Calculated properties

At the rigid-ion Morse (force field) level, Mg2SiGeO6 (R3) shows a V/N of 9.6 Å3/atom.

At the DFT-PBE level, a sheet of BiSb3Se4Te2 shows an electron affinity of 4.77 eV.

At the DFT-PBEsol level, a sheet of SbAs3P3I3 shows a density of states within about 0.4 eV of the Fermi energy of 0.257 states/eV per atom.

According to HSE06@PBE, a sheet of InGaSSe (P63mc) (1-layer) (remark: doubtful) has a VBM depth below vacuum of 6.40 eV.